a-In–Ga–Zn–O with cation ratio In:Ga:Zn = 5:1:6, O atom (bonded to 2 In and 2 Zn; 3.94 Å from the defect) at interstitial H (charge +1; as a hydroxyl; nearest metals In at 2.6 Å, In at 2.6 Å, In at 2.7 Å, In at 2.8 Å and Zn at 3.5 Å) by LAK on r2SCAN geometries (remark: such values missed their lab check; a learned potential made the glass; includes a lasting rearrangement of the glass) -> quadrupole coupling C_Q of ¹⁷O -1.17 MHz
baddeleyite-type HfO₂, vacancy–vacancy defect pair (V(O)–V(O)), charge -1, spin 1/2, on the O site with 4 Hf at a mean 2.20 Å and the O site with 4 Hf at a mean 2.20 Å, about Ci symmetry, nucleus: O with 3 Hf at 2.05 to 2.10 Å, 2.05 Å from the atom with the most spin, mean of 2 alike by PBEsol on HSE06 geometries -> isotropic ¹⁷O hyperfine coupling a 1.93 MHz, axial ¹⁷O hyperfine coupling b (A∥ = a + 2b) -1.35 MHz, quadrupole coupling eQVzz/h of ¹⁷O -0.63 MHz, net spin on the atom (in its Voronoi cell) 0.018 electrons
ZrCuGa (space group No. 194), r2SCAN structure by HSE06 + Boltzmann transport with a constant mean free path (remark: the same calculation in r2SCAN missed its lab check; the lattice has imaginary phonons at 295 K in one or more functionals) -> apparent carrier density from the size of the mean Hall coefficient at 295 K 2.71 ×10²² cm⁻³, Hall mobility at 295 K per nm of mean free path 1.89 cm²/(V s)
adsorbed CH₂ on Rh(111) by rev-vdW-DF2 -> net Bader charge on the adsorbate -0.26 e, work function change on adsorption (one adsorbate per 1.01 nm²) -0.28 eV, highest harmonic wavenumber of the adsorbate 2955 cm-1
pair of neutral He and Rh atoms in vacuum, lowest electronic state found by scalar-relativistic r2SCAN -> energy of the next electron configuration found above the lowest (1.6 Å apart) 0.23 eV, energy of the next electron configuration found above the lowest (1.8 Å apart) 0.03 eV, energy of the next electron configuration found above the lowest (2 Å apart) 0.16 eV, energy of the next electron configuration found above the lowest (2.2 Å apart) 0.12 eV, energy of the next electron configuration found above the lowest (2.4 Å apart) 0.07 eV, energy of the next electron configuration found above the lowest (2.6 Å apart) 0.04 eV
the reaction cyclo[CCH2CH2CHCHCH2CH2CH]* + O* → cyclo[CCH2CH2CCHCH2CH2CH]* + OH* on Ir(211) by r2SCAN+rVV10//rev-vdW-DF2 (remark: not checked against measurements) -> reaction energy (each species adsorbed separately) -0.04 eV
InGaZnO₄ (amorphous, low density, 5.24 g/cm³), Ga atom (bonded to 4 O and 1 H; to 4 O without the defect; 1.79 Å from the defect) at interstitial H (charge -1; as H on metal; nearest metals Ga at 1.6 Å, Ga at 1.8 Å, Ga at 2.6 Å, Zn at 2.7 Å and Zn at 3.4 Å) by r²SCAN (remark: such values missed their lab check; a learned potential made the glass; usually not the lowest form at this charge) -> quadrupole coupling C_Q of ⁷¹Ga 11.5 MHz, field-gradient asymmetry η 0.68
β-Si₃N₄(0001) with 6.0 × 10¹⁴ F/cm² and 6.0 × 10¹⁴ NH/cm², after taking up 4.0 × 10¹⁴ HF/cm², 1.50 nm² cell by r2SCAN+rVV10 (remark: a rebuilt layer, which a real surface needn't reach; from a provisional projection) -> mean H-N ICOHP (added H bonded to 1 N) -8.96 eV, mean H-N bond order ICOBI (added H bonded to 1 N) 0.84
bare Ru(0001), reaction MoCl5 → MoCl4* + Cl* at a full inhibitor layer of (dimethylamino)trimethylsilane (bound by SiMe3(NMe2) → SiC5H14N* + ½ H2; 1.9 per nm²), less one molecule per cell,, 1.57 nm² cell by r2SCAN+rVV10 (remark: not checked against measurements; other bonds change too) -> reaction energy (from the separated reactants to the adsorbed products) -6.32 eV
clean (111) surface of copper, tricarbonyl(2,3-dimethylbutadiene)ruthenium adsorbed on a full inhibitor layer of acetic acid (bound by AcOH → C2H3O2* + ½ H2; 6.7 per nm²), less one molecule per cell,, 1.48 nm² cell, gas at 10 Pa by transition-state theory on r2SCAN+rVV10 (remark: not checked against measurements; the inhibitors move aside, over an unknown barrier; with estimated vibrations) -> log10 of the equilibrium fractional coverage by the intact molecule, ignoring reactions (250 °C) -9.3
amorphous In-Zn mixed oxide with a molar In-to-Zn ratio of 1:5, Zn atom (bonded to 4 O at 1.93 to 1.99 Å), defect-free, quenched sample 1 by HSE06 on r2SCAN geometries (remark: such values missed their lab check; a learned potential made the glass) -> quadrupole coupling C_Q of ⁶⁷Zn 15.4 MHz
single substitutional Ru impurity in the surface plane of W(110) by rev-vdW-DF2 -> height of Ru above the clean surface's top atoms -0.09 Å, displacement of Ru from the lattice site 0.09 Å, distance from Ru to the nearest W 2.63 Å, Bader charge of Ru -0.66 e, largest displacement of a host atom 0.02 Å